DFT results

orthorhombic Fe₂Pd₃Pt₂Ni [Amm2], -1.5% uniaxial deformation along [010] by PBEsol → magnetization M 0.96 μB/atom
tetragonal Co₂NiIn₃ [P4/mmm] by TM → magnetization M 0.25 μB/atom
tetragonal Li₃UO₄ [I4/mmm] by r²SCAN+SOC → magnetization M 0.12 μB/atom
orthorhombic FeCuSi [Cmcm] by LDA → magnetization M 0.00 μB/atom
hexagonal IrCo₅ [P6̄2m] by HSE06 (remark: doubtful: it relaxed to a cell whose proportions differ from the given one's by over 8%) → magnetization M 1.77 μB/atom
orthorhombic Mn₅Co₆Cd [Cmmm] by BEEF-vdW → magnetization M 1.61 μB/atom
orthorhombic FePd₂PtNi₄ [Pmmm], cell parameters taken from FeCo₂PtNi₄ by HISS → magnetization M 0.99 μB/atom
C4H16Cl4FeN2 [P21/c], at 2 GPa by PBEsol+SOC → magnetization M 0.15 μB/atom